Calculated properties

Ru (0001), bare, tricarbonyl(trimethylenemethane)ruthenium adsorbed on a full inhibitor layer of (dimethylamino)dimethyl(octyl)silane (bound by SiMe2(nOct)(NMe2) → SiC12H28N* + ½ H2; 1.9 per nm²), less one molecule per cell,, 1.57 nm² cell, gas at 10 Pa / transition-state theory on r²SCAN+rVV10 (remark: not checked against measurements; it binds more strongly between the inhibitors; the reference layer relaxed to a lower form; with estimated vibrations) / log10 of the equilibrium fractional coverage by the intact molecule, ignoring reactions (250 °C): -9.6
amorphous Al2O3 surface with an OH density of 7.2 nm⁻², reaction O-H* + WF6 → O-WF5* + HF at a full inhibitor layer of (dimethylamino)trimethylsilane (bound by SiMe3(NMe2) + H* → SiC3H9* + C2H7N; 2.7 per nm²), 1.11 nm² cell, gas at 10 Pa / transition-state theory on rev-vdW-DF2//r²SCAN+rVV10 (remark: not checked against measurements; one patch of a glass that a learned potential made; the slab has a lower form; with estimated vibrations) / log10 of the rate constant of the reaction from the adsorbed state in s⁻¹ (400 °C): 0.2
amorphous HfO2 surface with an OH density of 6.7 nm⁻², reaction [C3H3N2]H* + HfCl4 → [C3H3N2]HfCl3* + HCl at a full inhibitor layer of imidazole (bound by imidazole + OH* → C3H3N2* + H2O; 3.3 per nm²), 1.19 nm² cell, gas at 10 Pa / transition-state theory on ωB97M-V//r²SCAN+rVV10 (remark: not checked against measurements; an unconfirmed saddle; one patch of a glass that a learned potential made; with estimated vibrations) / log10 of the rate constant of the reaction from the adsorbed state in s⁻¹ (250 °C): -9.2
W (110), bare, reaction [C4H9S]* + MoCl5 → Cl* + [C4H9S]MoCl4 at a full inhibitor layer of butanethiol (bound by BuSH → C4H9S* + ½ H2; 6.1 per nm²), 1.48 nm² cell / rev-vdW-DF2//r²SCAN+rVV10 (remark: not checked against measurements; the top may be a constrained point on the way into the layer) / transition-state energy (relative to the separated reactants): 2.18 eV
(0001) face of beta-Si3N4 carrying 6.0 silicon-hydrogen bonds and 6.0 NH groups per square nanometre, reaction N-H* + HfCp(NMe2)3 → N-Hf(C5H5)(NMe2)2* + HNMe2 (HfCp(NMe2)3 = (cyclopentadienyl)tris(dimethylamido)hafnium), 1.50 nm² cell / optB88-vdW//r²SCAN+rVV10 (remark: not checked against measurements) / reaction energy (from the separated reactants to the separated products): 0.03 eV
Si(100)-(2×1), with one OH and one H on each dimer, and every OH on the same side of the row, tetrakis(dimethylamido)hafnium adsorbed on a full inhibitor layer of (dimethylamino)trimethylsilane (bound by SiMe3(NMe2) + H* → SiC3H9* + C2H7N; 3.4 per nm²), 1.18 nm² cell / optB88-vdW//r²SCAN+rVV10 (remark: not checked against measurements) / molecular adsorption energy (negative if bound): -0.80 eV
amorphous SiO2 surface with an OH density of 4.1 nm⁻², reaction RuCpEt(CO)2 → Ru(C5H5)Et(CO)* + CO (RuCpEt(CO)2 = dicarbonyl(cyclopentadienyl)(ethyl)ruthenium) at a full inhibitor layer of acetic acid (bound by AcOH + OH* → C2H3O2* + H2O; 3.4 per nm²), 1.45 nm² cell / optB88-vdW//r²SCAN+rVV10 (remark: not checked against measurements; an unconfirmed saddle; one patch of a glass that a learned potential made; the slab has a lower form) / transition-state energy (relative to the separated reactants): 1.34 eV / activation barrier (from the adsorbed state): 2.29 eV / shift of the transition-state energy by the inhibitor (inhibited less uninhibited surface, each at its best site): 0.31 eV
bare C54 TiSi2(001) surface, reaction Hf(MeCp)2Me2 → Hf(MeCp)2Me* + Me* (Hf(MeCp)2Me2 = dimethylbis(methylcyclopentadienyl)hafnium), 1.57 nm² cell / RPBE//r²SCAN+rVV10 (remark: r2SCAN+rVV10 missed its lab check on barriers; includes a rearrangement of the surface; its electronic state is in doubt; the saddle may be that of another motion; the slab has a lower form) / activation barrier (from the adsorbed state): 1.00 eV
hydroxyl-covered wurtzite ZnO(0001) (bridging OH coverage 5.6 nm⁻²), reaction O-H* + HfCl4 → O-HfCl3* + HCl at a full inhibitor layer of (dimethylamino)trimethylsilane (bound by SiMe3(NMe2) + H* → SiC3H9* + C2H7N; 2.8 per nm²), 1.44 nm² cell, gas at 10 Pa / transition-state theory on HSE06-D3(BJ)//r²SCAN+rVV10 (remark: not checked against measurements; a surface atom is drawn up, over an unknown barrier; from a constrained structure, not a true saddle; other bonds change too; the polar slab has an unscreened field; the top may be a constrained point on the way into the layer; with estimated vibrations) / log10 of the rate constant of the reaction from the adsorbed state in s⁻¹ (250 °C): 6.6
wurtzite CoO(0001) with 5.7 bridging OH per nm² (a model of cobalt's native oxide), reaction MoO2Cl2 → MoO2Cl* + Cl* at a full inhibitor layer of 3-hexyne (bound by hexyne + H* → C6H11*; 2.8 per nm²), less one molecule per cell,, 1.40 nm² cell, gas at 10 Pa / transition-state theory on rev-vdW-DF2//r²SCAN+rVV10 (remark: not checked against measurements; a lower path may exist; a surface atom is drawn up, over an unknown barrier; from a constrained structure, not a true saddle; the rate leaves out the wait in a deeper state, so may be far too fast; the reference layer relaxed to a lower form; the top may be a constrained point on the way into the layer; this method nearly closes the oxide's gap; with estimated vibrations) / log10 of the net rate per site in s⁻¹, ignoring competing reactions (250 °C): -4.6 / log10 of the net rate per site in s⁻¹, ignoring competing reactions (400 °C): -1.3 / log10 of the net rate per site in s⁻¹, ignoring competing reactions (550 °C): -2.7
bare TiN(100) surface, reaction SiMe2(C2H4CF3)(NMe2) → C7H15F3NSi* + H* (by C-H scission, with the H going to the surface's N; SiMe2(C2H4CF3)(NMe2) = (dimethylamino)dimethyl(3,3,3-trifluoropropyl)silane), 1.16 nm² cell, gas at 10 Pa / transition-state theory on optB88-vdW//r²SCAN+rVV10 (remark: r2SCAN+rVV10 missed its lab check on sticking probabilities; crowded by its periodic images; the product can fall back, so it assumes a further step that takes 1 s; with estimated vibrations) / log10 of the net rate per site in s⁻¹, ignoring competing reactions (150 °C): -11.4 / log10 of the net rate per site in s⁻¹, ignoring competing reactions (250 °C): -12.5 / log10 of the net rate per site in s⁻¹, ignoring competing reactions (350 °C): -13.3 / log10 of the net rate per site in s⁻¹, ignoring competing reactions (450 °C): -13.8
hydroxylated h-La2O3(0001) with 10.0 OH nm⁻², reaction O-H* + HfCl4 → O-HfCl3* + HCl at a full inhibitor layer of aniline (bound by aniline + OH* → C6H6N* + H2O; 3.3 per nm²), 1.20 nm² cell, gas at 10 Pa / transition-state theory on HSE06-D3(BJ)//r²SCAN+rVV10 (remark: not checked against measurements; from a constrained structure, not a true saddle; the slab has a lower form; the surface has many forms, and lower ones may exist; with estimated vibrations) / log10 of the net rate per site in s⁻¹, ignoring competing reactions (150 °C): -7.7 / log10 of the net rate per site in s⁻¹, ignoring competing reactions (250 °C): -6.0 / log10 of the net rate per site in s⁻¹, ignoring competing reactions (350 °C): -4.9
Cu (111), bare, reaction [C6H5N]H* + Cu(hfac)2 → [C6H5N]Cu(hfac)* + Hhfac (Cu(hfac)2 = bis(hexafluoroacetylacetonato)copper) at a full inhibitor layer of aniline (bound by aniline → C6H6N* + ½ H2; 5.4 per nm²), 1.48 nm² cell, gas at 10 Pa / transition-state theory on r²SCAN+rVV10 (remark: not checked against measurements; a lower path may exist; crowded by its periodic images; from a constrained structure, not a true saddle; the final products' energy is unknown; with estimated vibrations) / log10 of the net rate per site in s⁻¹, ignoring competing reactions (150 °C): -58.6 / log10 of the net rate per site in s⁻¹, ignoring competing reactions (250 °C): -47.6 / log10 of the net rate per site in s⁻¹, ignoring competing reactions (350 °C): -40.1
Mo (110), bare, reaction Ru(acac)2(CO)2 → C12H13O6Ru* + H* (by C-H scission; Ru(acac)2(CO)2 = bis(acetylacetonato)dicarbonylruthenium), 1.54 nm² cell / optB88-vdW//r²SCAN+rVV10 (remark: not checked against measurements) / reaction energy (from the separated reactants to the adsorbed products, with the surface annealed): -5.62 eV
Pt (111), bare, reaction C4H9S* → C4H8 + SH* at a full inhibitor layer of butanethiol (bound by BuSH → C4H9S* + ½ H2; 5.4 per nm²), 1.67 nm² cell / optB88-vdW//r²SCAN+rVV10 (remark: r2SCAN+rVV10 missed its lab check on layers' densities and losses; the reference surface relaxed to a lower form) / reaction energy (to the separated products): 1.24 eV
distorted bare cubic TaN(100) surface, MoCl5 adsorbed on a full inhibitor layer of (dimethylamino)trimethylsilane (bound by SiMe3(NMe2) → SiC5H14N* + ½ H2; 1.9 per nm²), less one molecule per cell,, 1.54 nm² cell / optB88-vdW//r²SCAN+rVV10 (remark: not checked against measurements; its electronic state is in doubt; the ideal slab's distortion is peculiar to this cell) / molecular adsorption energy (negative if bound): -7.11 eV
a-WO3 with 4.1 OH/nm² (W native oxide model), reaction O-H* + Mo(NMe2)4 → O-Mo(NMe2)3* + HNMe2 (Mo(NMe2)4 = tetrakis(dimethylamido)molybdenum), 1.46 nm² cell / r²SCAN+rVV10 (remark: this method missed its lab check on barriers; a lower path may exist; one patch of a glass that a learned potential made) / activation barrier (from the adsorbed state): 0.20 eV / transition-state energy (relative to the separated reactants): -1.86 eV
amorphous Ta2O5 at 4.7 OH·nm⁻² bearing the O-Ru(EtCp)* species left when Ru(EtCp)(NC4H4) reacts with O-H* and loses its pyrrolyl ligand as pyrrole, H2 adsorbed, 1.27 nm² cell / r²SCAN+rVV10 (remark: one patch of a glass that a learned potential made; the slab has a lower form) / shortest distance from the molecule's H to the surface's Ru: 1.74 Å / elongation of the molecule's most stretched H-H bond on adsorption: 15 % / net Bader charge of the adsorbed molecule: -0.01 e
amorphous InGaZnO4 surface with an OH density of 6.9 nm⁻², reaction [C6H5N]H* + Ru(EtCp)2 → [C6H5N]Ru(EtCp)* + EtCpH (Ru(EtCp)2 = bis(ethylcyclopentadienyl)ruthenium) at a full inhibitor layer of aniline (bound by aniline + OH* → C6H6N* + H2O; 4.3 per nm²), 1.16 nm² cell, gas at 10 Pa / transition-state theory on optB88-vdW//r²SCAN+rVV10 (remark: not checked against measurements; from a constrained structure, not a true saddle; its electronic state is in doubt; one patch of a glass that a learned potential made; the slab has a lower form; with estimated vibrations) / log10 of the rate constant of the reaction from the adsorbed state in s⁻¹ (250 °C): -45.3